## elementary step CH$_{3}$CH(CH$_{3}$)N* → CH$_{3}$C(CH$_{3}$)N* + H* at the Ni/Si-terminated (111) surface of NiSi
RPBE//rev-vdW-DF2 results
transition-state energy relative to the adsorbed reactant: 0.56 eV

## reaction Ru(dmpd)2* → Ru(CH3C(CH2)CHC(CH2)CH2)(dmpd)* + H* on Ru(10-15), dmpd: 2,4-dimethylpentadienyl
RPBE//rev-vdW-DF2 results
transition-state energy relative to the adsorbed reactant: 0.60 eV
apparent activation energy relative to the gas-phase reactant: -0.67 eV

## the reaction AlClF* → AlCl* + F* on Al-terminated γ-TiAl(110)
rev-vdW-DF2 results
remark: this method missed its lab check
transition-state energy relative to the adsorbed reactant: 0.56 eV

## reaction Rh(acac)(CO)* → Rh(acac)* + CO* on Rh(211), acac: acetylacetonate
r²SCAN+rVV10//rev-vdW-DF2 results
remark: the same calculation in rev-vdW-DF2 missed its lab check; the slab's lower magnetic state isn't used
transition-state energy relative to the adsorbed reactant: 0.31 eV

## *Ta(NH)Cl$_{4}$ → *Ta(HCl)NCl$_{3}$ on ε-TaN(10$\bar{1}$1) (N-terminated)
optB88-vdW//rev-vdW-DF2 results
remark: the same calculation in rev-vdW-DF2 missed its lab check; a bond is so stretched that an adsorbate may be little more than its pieces; the barrier may be too low, as DFT didn't follow the whole path; the barrier may be far too high, as the path may not begin at the reactant's lowest pose
transition-state energy relative to the adsorbed reactant: 2.66 eV

## the reaction HCO* → CH* + O* on Ir(111) precovered with 5.8 CH per nm², 1.03 nm² cell
rev-vdW-DF2 results
remark: this method missed its lab check on clean surfaces' barriers; the barrier may be too high, as the path starts above the reactants' lowest state
transition-state energy relative to the adsorbed reactant: 1.86 eV
activation energy of the reverse reaction from the separately adsorbed products: 1.54 eV
transition-state energy relative to that on the clean surface, both referenced to the gas phase: 0.74 eV

## Al(C$_{2}$H$_{5}$)$_{3}$Cl(ads) → Al(C$_{2}$H$_{5}$)$_{2}$Cl(ads) + C$_{2}$H$_{5}$(ads) on Al$_{3}$Ta(110) with Al termination
r²SCAN+rVV10//rev-vdW-DF2 results
remark: the same calculation in rev-vdW-DF2 missed its lab check; only an estimate, as no saddle converged
transition-state energy relative to the adsorbed reactant: 0.53 eV

## the reaction CH2C(CH)CH* → CHC(CH)CH* + H* on Si-terminated hexagonal MoSi2(10-11)
r²SCAN+rVV10//rev-vdW-DF2 results
remark: the same calculation in rev-vdW-DF2 missed its lab check; a much lower path may exist
transition-state energy relative to the adsorbed reactant: 0.96 eV

## reaction TiCpNCl* → TiNCl* + (Cp)* on N/Ti-terminated TiN(100)
r²SCAN+rVV10//rev-vdW-DF2 results
remark: the same calculation in rev-vdW-DF2 missed its lab check; DFT didn't follow the whole path
transition-state energy relative to the adsorbed reactant: 1.30 eV

## the reaction CHCHCHC* → CCHCHC* + H* on Si-terminated C49-TiSi2(021) (axes a < c < b)
RPBE//rev-vdW-DF2 results
transition-state energy relative to the adsorbed reactant: 0.76 eV

## Al(C$_{2}$H$_{5}$)$_{2}$F* → Al(C$_{2}$H$_{5}$)$_{2}$* + F* on the Al-terminated RuAl(100) surface
r²SCAN+rVV10//rev-vdW-DF2 results
remark: the same calculation in rev-vdW-DF2 missed its lab check
transition-state energy relative to the adsorbed reactant: 1.20 eV
apparent activation energy relative to the gas-phase reactant: -1.16 eV

## surface reaction IrH(PF$_{3}$)$_{4}$* → Ir(PF$_{3}$)$_{4}$* + H* on the Si-terminated IrSi(011) surface (axes b < a < c)
RPBE//rev-vdW-DF2 results
remark: the barrier may be too low, as DFT didn't follow the whole path; the reactant is unbound in this method, so this means little
transition-state energy relative to the adsorbed reactant: 0.53 eV

## F-transfer step from adsorbed Al(CH$_{3}$)F to the Mo(111) surface, Al(CH$_{3}$)F* → Al(CH$_{3}$)* + F*
optB88-vdW//rev-vdW-DF2 results
remark: the same calculation in rev-vdW-DF2 missed its lab check
transition-state energy relative to the adsorbed reactant: 0.59 eV

## CH$_{3}$NH(ad) → CH$_{3}$N(ad) + H(ad) on β-Mo$_{2}$N(001) (Mo/N-terminated)
optB88-vdW//rev-vdW-DF2 results
remark: the same calculation in rev-vdW-DF2 missed its lab check
transition-state energy relative to the adsorbed reactant: 1.17 eV

## the reaction tmeda* → CH3N(CH3)CH2CHN(CH3)CH3* + H* on Si-terminated NiSi2(111), tmeda: tetramethylethylenediamine
optB88-vdW//rev-vdW-DF2 results
remark: the same calculation in rev-vdW-DF2 missed its lab check; the barrier may be too low, as DFT didn't follow the whole path
transition-state energy relative to the adsorbed reactant: 1.54 eV
apparent activation energy relative to the gas-phase reactant: -0.05 eV

## the reaction CH3CO* → CH2CO* + H* on W(110)
rev-vdW-DF2 results
remark: this method missed its lab check
transition-state energy relative to the adsorbed reactant: 0.40 eV

## H-transfer step from adsorbed C$_{2}$H$_{5}$ to the Co(0001) surface, C$_{2}$H$_{5}$* → CH$_{3}$CH* + H*
r²SCAN+rVV10//rev-vdW-DF2 results
remark: the same calculation in rev-vdW-DF2 missed its lab check
transition-state energy relative to the adsorbed reactant: 0.72 eV

## CH$_{2}$CHCH$_{2}$* → CH$_{2}$CH* + CH$_{2}$* on Co/Si-terminated CoSi(100)
optB88-vdW//rev-vdW-DF2 results
remark: the same calculation in rev-vdW-DF2 missed its lab check; the barrier may be too low, as DFT didn't follow the whole path
transition-state energy relative to the adsorbed reactant: 1.19 eV

## SiBrCl$_{2}$* → SiCl$_{2}$* + Br* on the Si-terminated NbSi$_{2}$(10$\bar{1}$2) surface
r²SCAN+rVV10//rev-vdW-DF2 results
remark: the same calculation in rev-vdW-DF2 missed its lab check
transition-state energy relative to the adsorbed reactant: 0.17 eV

## H-loss step CH$_{3}$CH$_{2}$CH* → CH$_{3}$CH$_{2}$C* + H* on the ScSi(010) slab (Sc/Si-terminated, bulk cell edges c < a < b)
optB88-vdW//rev-vdW-DF2 results
remark: the same calculation in rev-vdW-DF2 missed its lab check; the program warned about an electronic state
transition-state energy relative to the adsorbed reactant: 0.88 eV

## TiH(CH$_{3}$)Cl$_{2}$* → Ti(CH$_{3}$)Cl$_{2}$* + H* on the Al-terminated Al$_{3}$Ti(110) surface
r²SCAN+rVV10//rev-vdW-DF2 results
remark: the same calculation in rev-vdW-DF2 missed its lab check
transition-state energy relative to the adsorbed reactant: 0.87 eV

## reaction TaH3(Cp)* → TaH3* + (Cp)* on Si-terminated TaSi2(10-12)
r²SCAN+rVV10//rev-vdW-DF2 results
remark: the same calculation in rev-vdW-DF2 missed its lab check; the surface itself rearranges; a much lower path may exist; DFT didn't follow the whole path
transition-state energy relative to the adsorbed reactant: 2.82 eV

## elementary step AlH$_{3}$F* → AlH$_{2}$F* + H* at the Al/Ir-terminated (110) surface of IrAl
r²SCAN+rVV10//rev-vdW-DF2 results
remark: the same calculation in rev-vdW-DF2 missed its lab check; the barrier may be too low, as DFT didn't follow the whole path
transition-state energy relative to the adsorbed reactant: 0.22 eV

## Cl-transfer step from adsorbed SiCl$_{4}$ to the Cu(111) surface, SiCl$_{4}$* → SiCl$_{3}$* + Cl*
RPBE//rev-vdW-DF2 results
remark: the reactant is unbound in this method, so this means little
transition-state energy relative to the adsorbed reactant: 1.31 eV